Computed values

When the (10-10) surface of BaCuBi (P63/mmc) is calculated with r2SCAN+rVV10, the γ_surf is 0.74 J/m^2.